Simulation summary

* In1 Te4 Th5(001) slab in P2/m: r²SCAN+rVV10 surface energy per unit area 1.02 J/m²
* Ba1 Ge1 P2 in P4₁2₁2: r2SCAN formation enthalpy -0.74 eV/atom
* As4 C6 Mg1 Nb8 in P2/m: r2SCAN bulk elastic modulus 145 GPa
* Ag16 B15 O32 Rh1 in P1: r²SCANh computed electronic band gap 1.51 eV
* Al5 Mn6 Ti1 in Immm: r2SCAN average volume per atom 14.2 A^3/atom
* Cu4 Na1 Ni20 Ta4 Te4 in P4/mmm: r²SCAN+rVV10, for its lowest face surface energy γ 0.29 J/m², WF 2.57 eV
* cubic lead(II) fluoride: r²SCAN+rVV10 G 25 GPa, Young's modulus 67 GPa [lab value: shear modulus = 22.97 GPa (fluorite, 300 K, Hill average of single-crystal elastic constants, ultrasonic pulse), Young's modulus = 60.6 GPa (β)]
* K1 P1 Sn1 in R3m: HSE06+D3 average volume per atom 27.9 A^3/atom
* Ge1 Pt4(110) slab in Cmmm: r2SCAN surface energy per unit area 1.50 J/m²
* Ge1 Te5 Zn4 in Imm2: DD-RSH-CAM with spin-orbit coupling computed E_g^dir − E_g (DD-RSH-CAM) 0.26 eV
* As1 Co2 Mo3 N1 in Fd-3m: r2SCAN max. atomic moment 1.13 Bohr magnetons, saturation magnetic polarisation J_s 0.34 T, abs(P(E_F)) 0.00 %, ferromagnetic stabilization energy relative to the lowest competing magnetic order 24 meV per magnetic atom
* Ni1 Rh1 Ta1 in Ama2: r2SCAN total magnetic moment per atom 0.00 μ_B/atom